At the transition-state theory on r²SCAN+rVV10 level, H2 adsorbed on disordered RuO2 layer on Ru(0001), with 3.8 OH per nm² (a model of ruthenium's native oxide), carrying the product of O-H* + Ru(tmm)(CO)3 → O-Ru(CO)3(tmm·H)* (1.57 nm² cell, gas at 10 Pa) (remark: not checked against measurements; one patch of a glass that a learned potential made; the reference surface relaxed to a lower form) shows a log10 θ_mol,eq (fractional, non-reactive) at 250 °C of -8.0.
According to HSE06-D3(BJ)//r²SCAN+rVV10, the reaction Si-H* + MoCl5 → Si-MoCl4* + HCl on β-Si₃N₄(0001) with Si-H and NH surface densities of 6.0 and 6.0 nm⁻² (simulation cell cross-section 1.50 nm²) (remark: not checked against measurements) has an E(separated products) − E(separated reactants) of -0.14 eV.
At the rev-vdW-DF2//r²SCAN+rVV10 level, the reaction O-H* + InMe3 → O-InMe2* + CH4 (InMe3 = trimethylindium) at a full inhibitor layer of aniline (bound by aniline + OH* → C6H6N* + H2O; 4.2 per nm²) on amorphous HfO₂ with 6.7 OH per 100 Å² of surface (simulation cell cross-section 1.19 nm²) (remark: not checked against measurements; one patch of a glass that a learned potential made) shows a ΔE_TS (vs. separated reactants) of 0.97 eV, a barrier height measured from the adsorbed state of 1.51 eV, an increase in TS energy caused by the inhibitor, relative to the uninhibited surface, each at its best site of 1.53 eV, a reaction energy to the adsorbed products, relative to the separated reactants of -0.70 eV and an E(separated products) − E(separated reactants) of -1.30 eV.
At the r²SCAN+rVV10 level, the reaction O-H* + RuCp2 → O-Ru(C5H5)* + CpH (RuCp2 = bis(cyclopentadienyl)ruthenium) on α-cristobalite SiO2(101) with 4.9 single silanols per nm² (1.63 nm² cell) shows a length of the new Ru-O bond in the product of 1.96 angstrom.
At the r²SCAN+rVV10 level, the reaction Ru(tmm)(CO)3 → Ru(tmm)(CO)2* + CO* (Ru(tmm)(CO)3 = tricarbonyl(trimethylenemethane)ruthenium) at a full inhibitor layer of diethyl sulfide (bound by Et2S → C2H5S* + C2H5*; 2.5 per nm²) on bare Ru(0001) (1.57 nm² cell) (remark: not checked against measurements; the inhibitors move aside, over an unknown barrier) shows a reaction energy to the adsorbed products, relative to the separated reactants of -1.95 eV.
According to transition-state theory on HSE06-D3(BJ)//r²SCAN+rVV10, the reaction C10H23Si* + H2 → C10H24Si + H* at a full inhibitor layer of (dimethylamino)dimethyl(octyl)silane (bound by SiMe2(nOct)(NMe2) + H* → SiC10H23* + C2H7N; 2.7 per nm²) on amorphous Al₂O₃ with 7.2 OH per 100 Å² of surface (supercell area 1.11 nm², p_gas = 10 Pa) (remark: r2SCAN+rVV10 missed its lab check on layers' densities and losses; a lower path may exist; crowded by its periodic images; includes a surface proton's move; one patch of a glass that a learned potential made; other bonds change too; the loss may only thin the layer; the slab has a lower form; with estimated vibrations) has a log10(r_net / s⁻¹) per site at 150 °C, competing reactions neglected of -24.5, a log10(r_net / s⁻¹) per site at 250 °C, competing reactions neglected of -19.4, a log10(r_net / s⁻¹) per site at 350 °C, competing reactions neglected of -15.9 and a log10(r_net / s⁻¹) per site at 450 °C, competing reactions neglected of -13.4.
According to rev-vdW-DF2//r²SCAN+rVV10, tricarbonyl(trimethylenemethane)ruthenium adsorbed on a full inhibitor layer of butylsilane (bound by SiH3(nBu) → SiC4H11* + ½ H2; 5.6 per nm²) on pristine (100) surface of TiN (simulation cell cross-section 1.78 nm²) (remark: not checked against measurements; its electronic state is in doubt) has an adsorption energy for molecular (undissociated) adsorption, negative if favorable of -0.26 eV.
At the optB88-vdW//r²SCAN+rVV10 level, the reaction [C4H9S]* + MoCl5 → Cl* + [C4H9S]MoCl4 at a full inhibitor layer of butanethiol (bound by BuSH → C4H9S* + ½ H2; 7.0 per nm²) on bare (111) face of rhodium (simulation cell cross-section 0.99 nm²) (remark: not checked against measurements; a surface atom is drawn up, over an unknown barrier; an inhibitor lifts off the surface, over an unknown barrier; from a constrained structure, not a true saddle; its electronic state is in doubt; r2SCAN+rVV10's magnetism here may be an artefact) shows a ΔE_TS (vs. separated reactants) of 2.58 eV.